Calculated properties

Formula, Symmetry, Theory, Result, experimental value
ordered CsBr1.5Cl1.5, "P2_1/m, monoclinic", r2SCAN+rVV10, mass density 3.67 g/cc; E_compound − E_competing phases 6 meV atom⁻¹; energy of cohesion 2.52 eV atom⁻¹, -
Be2B2O5, I-42m, r2SCAN, mass density 2.27 g/cc; E_compound − E_competing phases 103 meV atom⁻¹; energy of cohesion 6.45 eV atom⁻¹, -
Br2 Co2 K1 Se2, "Immm, orthorhombic", r2SCAN+rVV10, mass density 5.13 g/cc; E_compound − E_competing phases 148 meV atom⁻¹; energy of cohesion 3.48 eV atom⁻¹; electronic density of states at the Fermi level N(E_F) 0.26 per eV per atom, -
Br4 Cs2 Sb1, "I4/mmm, tetragonal", r2SCAN+rVV10, mass density 3.98 g/cc; E_compound − E_competing phases 145 meV atom⁻¹; energy of cohesion 2.81 eV atom⁻¹; electronic density of states at the Fermi level N(E_F) 0.13 per eV per atom, -
Ge1 O8 Zr3, "I-42m, tetragonal", r2SCAN, mass density 5.97 g/cc; energy of cohesion 6.91 eV atom⁻¹, -
yttrium tritelluride (YTe3), "Cmcm, orthorhombic", r2SCAN+rVV10, mass density 6.53 g/cc; E_compound − E_competing phases -21 meV atom⁻¹; energy of cohesion 4.05 eV atom⁻¹; electronic density of states at the Fermi level N(E_F) 0.20 per eV per atom, -
chalcopyrite copper iron sulfide, -, r2SCAN+rVV10, mass density 4.29 g/cc; energy of cohesion 4.33 eV atom⁻¹, "density = 4.2 g/cm³ (chalcopyrite, approximate)"
NbNiTl, F-43m, r2SCAN, mass density 10.93 g/cc; E_compound − E_competing phases 233 meV atom⁻¹; energy of cohesion 4.30 eV atom⁻¹, -
arsenious acid (H3AsO3), "R-3, rhombohedral", r2SCAN, mass density 2.68 g/cc; E_compound − E_competing phases 42 meV atom⁻¹; energy of cohesion 3.71 eV atom⁻¹, -
Cu1 In2, "Fm-3m, cubic", r2SCAN, mass density 7.81 g/cc; energy of cohesion 2.98 eV atom⁻¹; electronic density of states at the Fermi level N(E_F) 0.32 per eV per atom, -
Ca2 Cl11 Cs3 Tl4, "Imm2, orthorhombic", r2SCAN, mass density 3.87 g/cc; E_compound − E_competing phases 47 meV atom⁻¹; energy of cohesion 3.40 eV atom⁻¹, -
B1 Si3 Zr5, "P6_3/mcm, hexagonal", r2SCAN, mass density 5.80 g/cc; E_compound − E_competing phases 79 meV atom⁻¹; energy of cohesion 6.28 eV atom⁻¹; electronic density of states at the Fermi level N(E_F) 0.61 per eV per atom, -
BaIrF, R-3m, r2SCAN+rVV10, mass density 8.57 g/cc; energy of cohesion 5.67 eV atom⁻¹; electronic density of states at the Fermi level N(E_F) 0.60 per eV per atom, -
C1 Cr3 N4 Ti2, "R-3m, rhombohedral", r2SCAN, mass density 5.73 g/cc; E_compound − E_competing phases 23 meV atom⁻¹; energy of cohesion 5.76 eV atom⁻¹; electronic density of states at the Fermi level N(E_F) 0.14 per eV per atom, -
Pd1 Pt1, "P6_3/mmc, hexagonal", r2SCAN, mass density 16.56 g/cc; E_compound − E_competing phases 12 meV atom⁻¹; energy of cohesion 4.92 eV atom⁻¹; electronic density of states at the Fermi level N(E_F) 1.56 per eV per atom, -
Au1 Ge1 P1, "Cc, monoclinic", optB86b-vdW, mass density 8.32 g/cc, -
Po1 Pt1 Th1, "P4/nmm, tetragonal", r2SCAN, mass density 12.47 g/cc; E_compound − E_competing phases 56 meV atom⁻¹; energy of cohesion 5.74 eV atom⁻¹; electronic density of states at the Fermi level N(E_F) 0.30 per eV per atom, -
I1 Sb2 Se1, "P-3m1, trigonal", rev-vdW-DF2, mass density 5.63 g/cc; E_compound − E_competing phases 33 meV atom⁻¹; electronic density of states at the Fermi level N(E_F) 0.01 per eV per atom, -
K4 Li1 Nb3 O10, "Cm, monoclinic", r2SCAN, mass density 3.33 g/cc; energy of cohesion 5.47 eV atom⁻¹, -
K1 Li1 O1, "P4/nmm, tetragonal", r2SCAN+rVV10, mass density 2.71 g/cc; E_compound − E_competing phases 8 meV atom⁻¹; energy of cohesion 3.40 eV atom⁻¹, -
Lu2 Te7, "C2/m, monoclinic", r2SCAN+rVV10, mass density 6.86 g/cc; E_compound − E_competing phases 112 meV atom⁻¹; energy of cohesion 3.72 eV atom⁻¹; electronic density of states at the Fermi level N(E_F) 0.20 per eV per atom, -
Ge1 N4 Na2 W1, "Pc, monoclinic", r2SCAN, mass density 5.21 g/cc; energy of cohesion 4.69 eV atom⁻¹, -
BC, F-43m, r2SCAN, mass density 2.80 g/cc; E_compound − E_competing phases 565 meV atom⁻¹; energy of cohesion 6.42 eV atom⁻¹; electronic density of states at the Fermi level N(E_F) 0.35 per eV per atom, -
C1 Mg2 O3 Ti2, "R-3m, rhombohedral", r2SCAN, mass density 4.39 g/cc; energy of cohesion 6.08 eV atom⁻¹; electronic density of states at the Fermi level N(E_F) 0.255 per eV per atom, -
Li1 Sb1 Te2, "R-3m, rhombohedral", r2SCAN+rVV10, mass density 5.66 g/cc; E_compound − E_competing phases 19 meV atom⁻¹; energy of cohesion 2.84 eV atom⁻¹, -
SrErMg2, P4/mmm, r2SCAN, mass density 4.04 g/cc; electronic density of states at the Fermi level N(E_F) 0.83 per eV per atom, -
Au4 Cd2 Sr1, "I4/mmm, tetragonal", r2SCAN, mass density 12.39 g/cc; E_compound − E_competing phases -47 meV atom⁻¹; energy of cohesion 3.03 eV atom⁻¹; electronic density of states at the Fermi level N(E_F) 0.23 per eV per atom, -
rubidium tin trichloride (RbSnCl3), "P2_1/m, monoclinic", r2SCAN+rVV10, mass density 3.28 g/cc; E_compound − E_competing phases 12 meV atom⁻¹; energy of cohesion 3.33 eV atom⁻¹, -
Ca2 O8 Ti3, "C2/m, monoclinic", r2SCAN, mass density 3.65 g/cc; E_compound − E_competing phases 9 meV atom⁻¹; energy of cohesion 6.56 eV atom⁻¹, -
B4 Cu1 Nb1, "P6/mmm, hexagonal", r2SCAN, mass density 6.10 g/cc; energy of cohesion 6.01 eV atom⁻¹; electronic density of states at the Fermi level N(E_F) 0.29 per eV per atom, -
KYNi3As3O, P4/nmm, r2SCAN, mass density 5.59 g/cc; E_compound − E_competing phases 19 meV atom⁻¹; energy of cohesion 4.52 eV atom⁻¹; electronic density of states at the Fermi level N(E_F) 0.47 per eV per atom, -
Ag1 Rh1 S2, "P-3m1, trigonal", r2SCAN, mass density 6.63 g/cc; energy of cohesion 3.94 eV atom⁻¹, -